Computed values

[DD-RSH-CAM] ordered Ga₀.₂₅Al₀.₇₅P [P4̄3m], Al-site Be, an ordered alloy: distance from the Be atom to its nearest neighbour, P (charge -1) = 2.22 Å, displacement of the Be atom from the lattice site (charge -1) = 0.00 Å